Al5P4As in Cm, #8 by PET-OMAD-S (machine-learned potential) -> volume 20.9 Å3/atom
GeSiS2Se2 in C2, #5, +1% uniaxial strain along [001] by mBJ (remark: doubtful) -> hole effective mass m_h* harmonically averaged over directions 1.263 m₀
CuGaSiO4 in Cc, #9, +1% biaxial strain in the (001) plane, other dimensions held by SevenNet-l3i5 (machine-learned potential) (remark: doubtful: it relaxed to a cell whose proportions differ from the given one's by over 8%) -> strain energy E_s 1.712 meV atom⁻¹, average in-plane normal stress (+ tensile, − compressive) 2.304 GPa
Ti2CoCu in P4/mmm, +2.25% shear strain between [100] and [001] by DFT (PBEsol) -> mean distance to the closest neighbouring atom 2.541 angstrom, minimum first-shell distance around Cu 2.623 angstrom, longest Cu–X distance (X = first-shell neighbor) 3.109 angstrom
IrPt in R-3m, #166 by DFT (PBEsol) -> lowest zone-center optical phonon frequency (negative if imaginary) 111.8 cm^-1
Al2PAs in P3m1, #156, +3.6% biaxial strain in the (0001) plane, other dimensions held by HSE06@PBE -> calculated electronic band gap 2.09 eV
YTaO4 in P21, #4, -2% biaxial strain in the (001) plane by DFT (PBEsol) -> longest Ta–X distance (X = first-shell neighbor) 2.107 angstrom, strain along the (001) plane normal 1.971 %
VSSe, 2D sheet by HSE06 hybrid DFT -> calculated electronic band gap 0.97 eV
HgZn3S3Se in P3m1, #156 by MACE-MPA-0 (machine-learned potential) (remark: without LO-TO splitting) -> maximum zone-center phonon frequency (no LO-TO splitting) 309 cm^-1
HfPtS4 in P2/m, +3% biaxial strain in the (100) plane by r2SCAN+D3(BJ) -> a-axis lattice constant 5.630 angstrom, lattice parameter b 3.702 angstrom, lattice parameter c 6.123 angstrom, mass density 6.532 g/cm³, mean distance to the closest neighbouring atom 2.454 angstrom, minimum first-shell distance around S 2.431 angstrom
AgLi7O4 in R-3m by MACE-MPA-0 (machine-learned potential) -> enthalpy of formation -1.45 eV/atom
Ge3SnTi2O9 in P4/mmm, #123 by LAK -> hole effective mass m_h* harmonically averaged over directions 1.374 m₀
SnSi3C2Ge2 in Cmm2, #35, at 5 GPa by DFT-LDA -> mean density of states in a window of roughly ±0.2 eV centred on E_F 0.203 states/eV per atom
AlN, +1% uniaxial strain along [0001] by PBEsol+D3(BJ) -> hole effective mass m_h* harmonically averaged over directions 0.647 m₀
AlNbO4 in Pbcn, +2.4% biaxial strain in the (001) plane by r2SCAN meta-GGA -> volume 10.3 Å3/atom
wurtzite ZnSe in P63mc, #186 by HSE06@PBE -> calculated direct band gap 2.428 eV; vs measured: band gap = 2.8 eV (wurtzite, 0 K, direct)
GdAlO3 in P3m1 by DFT-LDA -> mass density 6.611 g/cm³, mean distance to the closest neighbouring atom 1.979 angstrom, a-axis lattice constant 3.346 angstrom, lattice parameter c 6.017 angstrom, Al-site bond length averaged over the 4 nearest neighbours 1.897 angstrom; vs measured: GdAlO3 (perovskite, Pnma): density = 7.44 g/cm³
Cs2V2Al2O7 in Cm by r2SCAN meta-GGA -> net spin moment 0.00 Bohr magnetons per atom
RbZrFeAs2 in I-4m2, #119, spins alternating (001) planes by DFT (PBE) -> mean density of states in a window of roughly ±0.4 eV centred on E_F 0.492 states/eV per atom, largest on-site spin moment 2.942 μ_B
B3AlP2Sb2 in Amm2 by PET-MAD-S 1.6 (machine-learned potential) (remark: without LO-TO splitting) -> maximum zone-center phonon frequency (no LO-TO splitting) 669 cm^-1
YGe3 in Cmcm, #63, -2% biaxial strain in the (001) plane by r2SCAN meta-GGA -> a-axis lattice constant 3.944 angstrom, lattice parameter b 20.68 angstrom, lattice parameter c 3.949 angstrom, mass density 6.328 g/cm³, mean distance to the closest neighbouring atom 2.593 angstrom, minimum first-shell distance around Ge 2.452 angstrom
Na3Ag2CoO4 in Pmn21, #31 by PBE+U -> a-axis lattice constant 7.877 angstrom, lattice parameter b 5.922 angstrom, lattice parameter c 6.107 angstrom
YInSnMoS8 in I-4m2, #119 by DFT (PBEsol) -> a-axis lattice constant 8.659 angstrom, lattice parameter c 7.900 angstrom, mass density 3.784 g/cm³, mean distance to the closest neighbouring atom 2.358 angstrom, minimum first-shell distance around Mo 2.167 angstrom, longest Mo–X distance (X = first-shell neighbor) 2.167 angstrom
CsCl-type LiAu in Pm-3m, #221 by DFT-LDA -> mean density of states in a window of roughly ±0.2 eV centred on E_F 0.244 states/eV per atom, average electron speed at the Fermi level 11.27 10⁵ m/s
Pb2HfTiO6 in P4mm, #99 by GW (G₀W₀@PBE) (remark: doubtful: differences from other cells or methods may come from unequal k-meshes, smearings or other settings) -> calculated electronic band gap 3.56 eV
MgGdCo4 in F-43m, #216 by DFT (PBEsol) (remark: not the ground state) -> calculated electronic band gap 0.00 eV
Mg2SO4 in P2/c, #13 by DFT (PBE) (remark: doubtful) -> average electron effective mass 0.61 m₀
YGa3 in Pm-3m, #221, on the lattice of YAl3 by DFT (PBE) -> mean density of states in a window of roughly ±0.2 eV centred on E_F 0.406 states/eV per atom, average electron speed at the Fermi level 7.624 10⁵ m/s, Voigt–Reuss–Hill shear modulus 39.68 GPa, E_Hill 100.3 GPa, c11 122.7 GPa, c12 45.22 GPa
Ta3Nb3C2P4 in P-3m1, #164 by r2SCAN meta-GGA -> mean density of states in a window of roughly ±0.4 eV centred on E_F 0.627 states/eV per atom
GeSn2N4 in P21/m, #11 by MACE-MPA-0 (machine-learned potential) -> lowest zone-center optical phonon frequency (negative if imaginary) 59.69 cm^-1
HfTiO4 in I41/amd, #141 by HSE06 hybrid DFT -> calculated direct band gap 5.259 eV
AlTaO4 in P-1, P-1 order with 53% unlike pairs by MACE-MPA-0 (machine-learned potential) -> energy relative to the ordered C2/m structure 42.94 meV atom⁻¹